## bare GaN(10-10) surface, ordered monolayer of the phosphonic acid C7H9O3P (R-PO(OH)2 → RPO3H* + H*, R = benzyl, H* on a surface anion), 2.43 molecules/nm², 2 per cell
optB88-vdW on rev-vdW-DF2 geometries results
remark: not checked against measurements; protons moved, so the layer isn't quite the equation's product
SAM formation energy per molecule vs the unfunctionalized surface and gas-phase precursor (negative if exothermic): -6.03 eV